Calculated properties

| Compound | Space group | Case | Functional | Remark | Result |
|---|---|---|---|---|---|
| Mn4CuAl5 | P4/mmm, #123 | (110)-oriented surface, 7.8 Å thick film | MACE-MPA-0 (machine-learned potential) | - | specific surface energy 1.7 J/m2 |
| TiPt4 | Imma, #74 | - | DFT-r2SCAN | - | density of states N(E) averaged over approximately E_F ± 0.2 eV 0.639 states/eV per atom |
| defect stannite ZnGa2Se4 | I-42m, #121 | neutral Ga vacancy, 35-site supercell | DFT (LDA) | doubtful: the moment doesn't fit the electron count, so bands are partly filled on this k-mesh | cell spin magnetic moment 0.775 μ_B; maximum site-projected spin moment 0.142 μ_B |
| PaCl4 | - | (001) thin film, thickness: approx. 8 Å | DFT-PBEsol | - | maximum site-projected spin moment 0.971 μ_B |
| Cr3N | P6322, #182 | - | DFT-PBEsol | - | density of states N(E) averaged over approximately E_F ± 0.2 eV 0.934 states/eV per atom |
| Lu4AlGa3C4 | Cm | - | PET-MAD-S 1.6 (machine-learned potential) | - | volume 15 Å³ per atom |
| Mg3BN3 | P4/mmm, #123 | - | DFT-HSE06 | - | calculated E_g (direct) 1.592 eV |
| Sr3P2 | P-3m1, #164 | (10-10)-oriented surface, 13.2 Å thick film | HISS+SOC | - | calculated E_g (direct) 0.544 eV |
| SrGaP | Pnma | Te substituting for P, 1 in 8 | DFT-r2SCAN | - | lattice constant a 7.386 angstrom; lattice parameter b 4.729 angstrom; unit-cell parameter c 8.669 angstrom; ⟨d⟩ from the doped site to its 2 NNs 2.855 angstrom; volumetric strain based on volume per atom 3.645 % |
| Ba2Ag | - | (100) thin film, thickness of about 12 Å, with substitution of the outermost Ag by Cd | DFT-PBEsol | - | WF 2.8 eV |
| AgSb3 | R-3m, #166 | neutral interstitial N, 52-site supercell | AM05 | - | density of states N(E) averaged over approximately E_F ± 0.4 eV 0.466 states/eV per atom |
| PtNi5GeSi5 | Pm, #6 | - | DFT-r2SCAN | - | density of states N(E) averaged over approximately E_F ± 0.4 eV 0.265 states/eV per atom |